Compound; Symmetry; Case; Method; Average nearest-neighbor distance [angstrom]; Film thickness (nucleus to nucleus) [angstrom]; Closest atom–atom distance [angstrom]
InBSb2; P3m1; (11-20) surface, 4.0 Å film; r²SCAN; 2.356; 3.079; 2.207
rhombohedral CsO3Br(11-20) surface; R3m; t_film = 9.7 Å; HSE; 1.948; 8.705; 1.640